According to r2SCAN+rVV10, Pd2CrO6 in P-1 (remark: may be too low, without LO-TO splitting) has a maximum phonon frequency of 619 cm-1. According to r2SCAN+rVV10, Ag3CrSe4 in P-43m has a maximum phonon frequency of 287 cm-1, a mean phonon frequency of 133 cm-1, a ΘD from the first moment of the phonon DOS of 254 K, a widest gap in the phonon density of states of 83 cm-1, a ZPVE of 24.7 meV per atom and a cV(298 K) of 0.276 J/(g K). According to r²SCAN, Y3SbO7 in Cmcm has a maximum phonon frequency of 798 cm-1, a mean phonon frequency of 345 cm-1, a ΘD from the first moment of the phonon DOS of 663 K, a widest gap in the phonon density of states of 11 cm-1, a ZPVE of 64.2 meV per atom and a cV(298 K) of 0.426 J/(g K). At the r²SCAN level, strontium zinc oxysulfide in P6_3mc shows a maximum phonon frequency of 618 cm-1, a mean phonon frequency of 229 cm-1, a ΘD from the first moment of the phonon DOS of 438 K, a widest gap in the phonon density of states of 102 cm-1, a ZPVE of 42.5 meV per atom and a cV(298 K) of 0.438 J/(g K). At the r²SCAN level, BaRuSbO6 in P312 shows a maximum phonon frequency of 680 cm-1, a maximum ωLO(Γ) of 672 cm-1, a mean phonon frequency of 360 cm-1, a ΘD from the first moment of the phonon DOS of 690 K, a widest gap in the phonon density of states of 106 cm-1 and a ZPVE of 66.9 meV per atom. According to r²SCAN, Ca3Sc2Ge3O12 in Ia-3d has a maximum phonon frequency of 826 cm-1, a mean phonon frequency of 380 cm-1, a ΘD from the first moment of the phonon DOS of 728 K, a widest gap in the phonon density of states of 113 cm-1, a ZPVE of 70.6 meV per atom and a cV(298 K) of 0.601 J/(g K). At the r2SCAN+rVV10 level, ZnSnSbAs in I2_12_12_1 (remark: may be too low, without LO-TO splitting) shows a maximum phonon frequency of 227 cm-1. According to r²SCAN, SnP2N4 in Cmm2 has a maximum phonon frequency of 1298 cm-1, a maximum ωLO(Γ) of 1298 cm-1, a mean phonon frequency of 554 cm-1, a ΘD from the first moment of the phonon DOS of 1064 K, a widest gap in the phonon density of states of 76 cm-1 and a ZPVE of 103.1 meV per atom. At the r²SCAN level, Au2Al in Pnma shows a maximum phonon frequency of 307 cm-1, a mean phonon frequency of 127 cm-1, a ΘD from the first moment of the phonon DOS of 243 K, a widest gap in the phonon density of states of 13 cm-1, a ZPVE of 23.6 meV per atom and a cV(298 K) of 0.170 J/(g K). According to r2SCAN+rVV10, SrCa2Te3 in Immm has a maximum phonon frequency of 212 cm-1, a maximum ωLO(Γ) of 212 cm-1, a mean phonon frequency of 116 cm-1, a ΘD from the first moment of the phonon DOS of 222 K, a widest gap in the phonon density of states of 0 cm-1 and a ZPVE of 21.5 meV per atom. At the r²SCAN level, alumina in Pbca shows a maximum phonon frequency of 906 cm-1, a maximum ωLO(Γ) of 906 cm-1, a mean phonon frequency of 498 cm-1, a ΘD from the first moment of the phonon DOS of 955 K, a widest gap in the phonon density of states of 0 cm-1 and a ZPVE of 92.5 meV per atom. Measurements on Al2O3 (α, R-3c) find a Debye temperature of 1050 K (approximate value). According to r2SCAN+rVV10, NaAlTe2 in I4/mcm has a maximum phonon frequency of 369 cm-1, a mean phonon frequency of 140 cm-1, a ΘD from the first moment of the phonon DOS of 268 K, a widest gap in the phonon density of states of 95 cm-1, a ZPVE of 26.0 meV per atom and a cV(298 K) of 0.310 J/(g K).